| Compound | Space group | System | Functional | Remark | Result |
|---|---|---|---|---|---|
| MnAuGa | P-6m2, no. 187 | 197Au Mössbauer parameters | r2SCAN meta-GGA | - | field gradient's asymmetry (Au) 0.00 |
| BaAlNbO5 | C2/c | Ti on Nb's site, in the growth that favours it most | r2SCAN with HSE06 band edges | further charges may be stable | formation energy with Fermi level at valence band top (charge 0) 1.68 eV; formation energy with Fermi level at valence band top (charge -1) 2.84 eV |
| BaAg2ZrS4 | I222, no. 23 | - | r2SCAN+rVV10 | - | rms displacement along one axis at 0 K (Ag) 0.054 Å; rms displacement along one axis at 0 K (Ba) 0.043 Å; rms displacement along one axis at 0 K (Zr) 0.043 Å; rms displacement along one axis at 0 K (S) 0.058 Å |
| VAuGa | P4/nmm | - | r2SCAN+SOC | - | orbital moments (spins along c, Au) 0.001 μB; orbital moments (spins along a, Au) 0.006 μB |